1. tetragonal V₂CrCo (#123): PBEsol+DMFT maximum PM-phase persistent d-shell moment 0.467 μB, max. instantaneous d moment 1.891 μB
2. tetragonal K₂TlFeO₄ (#82): BLYP (remark: not the ground state) computed HOMO-LUMO energy gap ΔEHL 0.070 eV